DFT-PBEsol predicts that Al3AsPSb in No. 8 (remark: without LO-TO splitting) has a highest zone-center phonon frequency of 413 cm⁻¹.
DFT-PBEsol gives GeMgN2 in No. 160 ((0001) in-plane biaxial strain of +0.8%) (remark: without LO-TO splitting) a highest zone-center phonon frequency of 812 cm⁻¹.